| Crystal | Space group | System | expt. | Functional | Remark | Result |
|---|---|---|---|---|---|---|
| Fe2GeSi | P-6m2 | +2% biaxial strain in the (0001) plane | - | GGA-PBEsol | - | density of states within about 0.4 eV of the Fermi level 0.850 states/eV per atom; spin polarisation near the Fermi level -58.10 %; largest spin moment on one atom 1.136 μB; energy relative to the unstrained cell 13.34 meV/atom; mean in-plane stress, positive in tension 7.636 GPa |
| MgSnS2 | No. 123 | - | - | PET-OMat-S (machine-learned potential) | - | elastic constant C44 24.17 GPa; Poisson's ratio (Hill average) 0.278; longitudinal speed of sound in a polycrystal 5.222 km/s; transverse speed of sound in a polycrystal 2.896 km/s; elastic Debye temperature 343.4 K |
| GeBi4Te7 | No. 164 | - | - | GFN1-xTB (tight binding) | - | volume 28.9 Å³ per atom |
| DySnPBr | No. 160 | - | - | rVV10 | - | formation energy -1.17 eV per atom |
| Sr2TiPbO6 | No. 123 | - | - | GGA-PBEsol | - | mean electron effective mass 0.21 electron masses |
| cubic SrHfO3 | - | - | - | AM05 | - | volume 13.9 Å³ per atom |
| phenacite-type Ge3N4 | - | starting from the P63/m structure | - | HSE06@PBE | - | calculated band gap 3.60 eV |
| TlVC2 | No. 160 | - | - | GGA-PBEsol | - | mean electron effective mass 0.21 electron masses |
| RbLiCu2Br6 | I-4m2 | at 1.5 GPa | - | r2SCAN+D3(BJ) | - | calculated band gap 0.00 eV |
| TlAlF4 | No. 15 | - | - | rSCAN | doubtful: it includes the strain energy of another functional's geometry | formation energy -3.25 eV per atom |
| TaSiC2 | No. 186 | ε_biax = +2.25% in the (0001) plane | - | GGA-PBEsol | - | strain normal to the (0001) plane -1.224 % |
| LiAgB2C2 | No. 164 | - | - | revPBE | - | density of states within about 0.2 eV of the Fermi level 0.035 states/eV per atom |
| bcc Mo | - | - | bulk modulus = 272.5 GPa (300 K) | SevenNet-l3i5 (machine-learned potential) | - | bulk modulus 272 GPa |
| SnCO4 | Cc | -2% biaxial strain in the (001) plane | - | GGA-PBE | - | calculated band gap 2.43 eV |
| ZrReS3Te | No. 156 | ε_biax = +1.2% in the (0001) plane | - | r²SCAN | - | density of states within about 0.2 eV of the Fermi level 0.704 states/eV per atom |
| RhCo3Si4 | No. 146 | ε_biax = +1.6% in the (0001) plane | - | GGA-PBE | - | strain normal to the (0001) plane -1.196 % |
| CPH6F | - | 2D form | - | GGA-PBEsol | doubtful | electron affinity 2.62 eV |
| ZrTi3Si4 | No. 6 | - | - | PET-MAD-S 1.6 (machine-learned potential) | - | formation energy -0.83 eV per atom |
| PbSi3C4 | P3m1 | -0.75% uniaxial strain along [11-20] | - | r2SCAN0 | - | calculated band gap 1.79 eV |
| HgCdSTe | R3m | - | - | SevenNet-0 (machine-learned potential) | - | bulk modulus 37 GPa |
| Na2BaMgPNO8 | No. 143 | +2.4% strain applied along the [11-20] axis | - | GGA-PBE | - | volume 12.4 Å³ per atom |
| Cd3S2Se | P3m1 | - | - | PBE+SOC | - | calculated band gap 0.54 eV |
| Ni6MgAlC2 | No. 123 | - | - | GGA-PBE | - | density of states within about 0.2 eV of the Fermi level 0.554 states/eV per atom |
| AlB3N2P2 | No. 156 | ε_biax = -2.4% in the (0001) plane | - | PBE+D3(BJ) | doubtful | energy relative to the unstrained cell 24.99 meV/atom |